SevenNet-l3i5 (machine-learned potential) predicts that MgTiO3 [P4mm] (remark: doubtful: the cell is unstable against strain in DFT) has an elastic constant C11 of 158.8 GPa, an elastic constant C12 of 25.15 GPa, an elastic constant C13 of 32.25 GPa, an elastic constant C33 of 77.84 GPa and an elastic constant C44 of -96.75 GPa.
PBE gives HfCo₂Al₂ [Pbcm] a lattice constant a of 7.711 Å, a lattice constant b of 7.177 Å and a lattice constant c of 5.122 Å.
PBE gives cubic calcium stannate (remark: doubtful) a hole mass (harmonic mean over directions) of 1.054 m_e.
PBEsol predicts that PbV₅Ge₆ [P3m1] (constrained to the PbSi₅Ge₆ lattice) has a magnetic moment of 0.05 μB/atom.
LDA predicts that GeF₂ (germanium difluoride) [Pnma] has an electron effective mass of 0.99 m_e.
PBE+U predicts that Eu3Ga2As4 [C2/c] has a formation energy of -0.87 eV/atom.
PBEsol gives Ti₄Rh₅Ni [P4/mmm] a volume of 14.0 Å³/atom.
PBE gives HfTaMo₂Si₄ [Pmmm] a density of 8.867 g/cm³, a mean distance to the nearest neighbour of 2.594 Å, a lattice constant a of 3.380 Å, a lattice constant b of 4.634 Å, a lattice constant c of 7.936 Å and a mean distance from the Mo site to its 12 nearest neighbours of 2.842 Å.
PBE+D3(BJ) gives Mo4Se4TeS3 [Cm] (+1% uniaxial strain along [100]) a longest distance from Se to its first shell of neighbours of 2.525 Å and a mean transverse strain of -0.085 %.
PBEsol gives ordered In₀.₂₅Ga₀.₇₅ [P6₃/mmc] (remark: doubtful: it includes the strain energy of another functional's geometry) a formation energy of 0.06 eV/atom.
PBE predicts that KLiMoO4 [Cm] (remark: doubtful) has a hole mass (harmonic mean over directions) of 5.046 m_e.
PBEsol predicts that ordered In₀.₂₅Ga₀.₇₅N [P-4m2] (under biaxial strain of +2.4% in the (001) plane, other dimensions fixed) has an energy relative to the unstrained cell of 15.45 meV/atom and a mean in-plane stress, positive in tension of 8.128 GPa.
PBEsol gives LaB₆ (lanthanum hexaboride) [Pm-3m] (under an applied pressure of 2.5 GPa) a lattice constant a of 4.112 Å, a density of 4.865 g/cm³, a mean distance to the nearest neighbour of 1.837 Å, a shortest distance from La to its first shell of neighbours of 3.021 Å, a longest distance from La to its first shell of neighbours of 3.021 Å and a change in volume of -1.338 %. Measurements on LaB6 (Pm-3m) at ambient pressure find a density of 4.7 g/cm³. Measurements on LaB6 (cubic hexaboride, Pm-3m) at ambient pressure find a = 4.156 Å.
r2SCAN+rVV10 gives BiPd [P6₃/mmc] a density of states within about 0.2 eV of the Fermi level of 0.456 states/eV per atom and a mean Fermi velocity of 8.768 10⁵ m/s.
PET-OMat-S (machine-learned potential) gives Mg₃CdZn₂Te₆ [P3m1] a bulk modulus of 37 GPa.
PBE predicts that TlGa₂P₃ [I-4m2] has a hole mass (harmonic mean over directions) of 0.074 m_e, a shear modulus (Hill average) of 39.53 GPa, a Young's modulus (Hill average) of 98.56 GPa, an elastic constant C11 of 125.2 GPa and an elastic constant C12 of 22.36 GPa.
LDA gives nickeline (nickel arsenide) [P6₃/mmc] (remark: doubtful) a mean Fermi velocity of 5.272 10⁵ m/s.
LDA gives YAu₂Tl [Fm-3m] a volume of 20.3 Å³/atom.
PBEsol+D3(BJ) predicts that Cd₂AsCl [P3m1] (remark: doubtful: it relaxed to a cell whose proportions differ from the given one's by over 8%) has a formation energy of -0.26 eV/atom.
r2SCAN+rVV10 predicts that TlBiMo₂O₆ [Pmm2] ((100) biaxial strain, ε = +1.5%) has a volume of 13.3 Å³/atom.
PBE predicts that CuGaSn [I4mm] has a density of states within about 0.2 eV of the Fermi level of 0.422 states/eV per atom and a mean Fermi velocity of 10.72 10⁵ m/s.
MACE-MPA-0 (machine-learned potential) gives ordered In₀.₂₅Ga₀.₂₅Al₀.₅Sb [P3m1] (P3m1 ordered phase, 30% dissimilar pairs) an energy relative to the P3m1 order with 20% unlike pairs of -0.976 meV/atom.
PBE0@PBE predicts that SnGeN2 [Ima2] has a computed smallest direct gap of 2.833 eV.
PBE predicts that MoAg [Cmmm] (+2% biaxial strain in the (100) plane) has a volume of 16.6 Å³/atom.